With DFT (r2SCAN), we obtain for a $\mathrm{Sc_{Zr}}$ center (site 2 of 2) in ZrMoN$_2$ in R-3, No. 148 (1 in every 12 substituted) a substitution energy of -0.26 eV.
With DFT (r2SCAN), we obtain for the (001) surface of Ti3Ga2N in P4132 (10.2 Å film) a surface energy γ of 2.17 J/m^2.
Calculations on a (11-20) slab of Ti$_4$SnBiN$_2$ in P-6m2, No. 187 (film thickness 6.4 Å) with AM05 yield a calculated E$_g$ of 0.00 eV.
With DFT (r2SCAN), we obtain for a $\mathrm{Sc_{In}}^{0}$ center (site 3 of 3) in YSc$_2$In$_3$N$_6$ in Pmm2, No. 25 (24-atom host supercell, chemical potentials taken from the elemental phases) an E$_{form}$ of -4.25 eV.
Calculations on a (110) slab of ordered Hf$_{0.8}$Zr$_{0.2}$C in I4/mmm, No. 139 (film thickness 9.2 Å) with r2SCAN+SOC yield a N(E) within ~0.2 eV of E$_F$ of 0.138 states/eV per atom.
With DFT (PBEsol), we obtain for AuCuSn in P4/nmm, No. 129 a 589 nm refractive index of 1.942, an imaginary part of the refractive index at 589 nm of 5.271 and an imaginary part of the refractive index at 193 nm of 1.825.
Calculations on a $\mathrm{V_{Cu}}^{0}$ center in Pt$_5$Cu in P4/mmm, No. 123 (supercell of 24 atoms) with r2SCAN+D3(BJ) yield a N(E) within ~0.4 eV of E$_F$ of 1.324 states/eV per atom.
Calculations on a thin (110)-oriented layer of V$_4$WRu (approximately 8 Å thick) with HSE12 yield an E$_{vac}$ − E$_F$ of 4.84 eV.
With BEEF-vdW, we obtain for a (10-10) slab of CuIn in P6/mmm, No. 191 (film thickness 15.3 Å) (remark: doubtful: it includes the strain energy of another functional's geometry) a surface energy γ of 0.72 J/m^2.
Calculations on a $\mathrm{Pb_{Al}}$ center in ordered CuAlS$_{1.5}$Se$_{0.5}$ in C2, No. 5 (1 in every 8 substituted) with PET-OMat-S+D3(BJ) (machine-learned potential) yield a substitution energy of 2.56 eV.
Calculations on AgZn$_2$BO$_4$ in I-42m, No. 121 with MACE-MPA-0 (machine-learned potential) yield a lowest zone-centre optic mode frequency (negative when imaginary) of 85.75 cm^-1.
With SevenNet-l3i5 (machine-learned potential), we obtain for Cr8Ru5 in R-3m a B$_0$ of 227 GPa.
With DFT (PBEsol), we obtain for a (001) slab of NaSO$_4$ in P-1, No. 2 (film thickness 11.5 Å) a conduction band minimum below the vacuum level of 3.33 eV.
With DFT (PBEsol), we obtain for Cd substituting for Cu (site 2 of 2) in Cu4NiSi2S7 in P1 (1 in 8) a N(E) within ~0.4 eV of E$_F$ of 0.391 states/eV per atom, a spin polarization around the Fermi energy of -24.96 %, a net spin magnetization integrated over the cell of 2.654 μB and a maximum spin magnetic moment on a single atom of 0.761 μB.
With DFT-LDA, we obtain for Sc2RuBi in P4/mmm (remark: doubtful: it includes the strain energy of another functional's geometry) an E$_{form}$ of -0.55 eV per atom.
With HSEsol, we obtain for a (100) slab of ZrRhAg$_2$ in I4/mmm, No. 139 (film thickness 3.8 Å) a calculated E$_g$ of 0.00 eV.
Calculations on Ga$_2$Al$_3$BSb$_5$As in Cm, No. 8 with DFT (r2SCAN) yield an E$_{form}$ of -0.10 eV per atom.
Calculations on a $\mathrm{Cl_{O}}$ center (1-fold site) in ordered Ba$_{0.5}$Sr$_{0.5}$SO$_4$ in P-3m1, No. 164 (1 in every 24 substituted) with hybrid DFT (HSE06) yield a calculated largest energy gap near the Fermi level of 2.642 eV, a calculated energy gap between occupied and unoccupied states of 2.407 eV, a net spin magnetization integrated over the cell of 1 μB and a maximum spin magnetic moment on a single atom of 0.276 μB.
With hybrid DFT (HSE06), we obtain for a (110) slab of Ba$_2$HoTaO$_6$ in Fm-3m, No. 225 (film thickness 11.9 Å) a maximum spin magnetic moment on a single atom of 3.942 μB.
Calculations on Cd2Zn2Se3Te in Pm with r2SCAN+rVV10 (remark: doubtful: it includes the strain energy of another functional's geometry) yield an E$_{form}$ of -0.69 eV per atom.
Calculations on a $\mathrm{Cd_{Ru}}$ center in RuSn$_2$ in I4/mcm, No. 140 (1 in every 8 substituted) with mBEEF (remark: doubtful: it includes the strain energy of another functional's geometry) yield a substitution energy of 0.55 eV.
Calculations on LaRhGa$_4$Ge$_2$ in P4/mmm, No. 123 with PET-OMat-S (machine-learned potential) yield a B$_0$ of 78 GPa.
With DFT (r2SCAN), we obtain for ordered KIn$_{0.5}$Ga$_{0.5}$Te$_2$ in I-4, No. 82 an average volume per atom of 38.6 Å^3/atom.
Calculations on substitutional vanadium on the Sn site in BaB$_2$SnO$_6$ in R-3, No. 148 (1 in every 4 substituted) with revTPSS yield a net spin magnetization integrated over the cell of 1 μB and a maximum spin magnetic moment on a single atom of 0.990 μB.
With PBEsol+DMFT, we obtain for a $\mathrm{Ni_{Zn}}$ center (site 1 of 2) in MgCd$_3$Zn$_2$O$_6$ in Cm, No. 8 (1 in every 4 substituted) a largest long-lived d-shell local moment in the paramagnetic state of 1.894 μB and a largest unscreened (instantaneous) d-shell local moment of 1.923 μB.
With DFT (PBEsol), we obtain for the (10-11) surface of Li2ZrF6 in P-31m (12.6 Å film) a conduction band minimum below the vacuum level of 3.30 eV.
With DFT (PBEsol), we obtain for a $\mathrm{In_{Ge}}$ center (next to 2 Ge, 2 Ta and 7 V) in Ta$_3$V$_7$Ge$_6$ in P-62m, No. 189 (1 in every 12 substituted) a N(E) within ~0.4 eV of E$_F$ of 0.731 states/eV per atom.
When ZnO (P63mc) is measured, the ionisation energy is 7.82 eV (photothreshold). Calculations on a (110) slab of rock-salt ZnO (film thickness 9.1 Å) with HSE03 yield an IP of 5.99 eV.
With DFT-LDA, we obtain for KRhTe$_2$ in P-3m1, No. 164 a calculated E$_g$ of 0.39 eV.
With hybrid DFT (HSE06), we obtain for a (10-10) slab of ReB2-type RuB$_2$ (film thickness 10.0 Å) (remark: doubtful) a N(E) within ~0.2 eV of E$_F$ of 0.172 states/eV per atom.
With DFT-LDA, we obtain for a $\mathrm{Pb_{In}}$ center in ordered Ag$_3$In$_{0.5}$Al$_{0.5}$ in R-3, No. 148 (1 in every 4 substituted) (remark: doubtful: it includes the strain energy of another functional's geometry) a substitution energy of 0.72 eV.
With DFT (PBEsol), we obtain for InScAl$_2$O$_6$ in Cm, No. 8 (remark: doubtful: the cell and its end members may not have kept one structure) a ΔE$_{mix}$ vs. Cm InSc$_3$O$_6$ and Cm InAl$_3$O$_6$ of 6.926 meV atom⁻¹.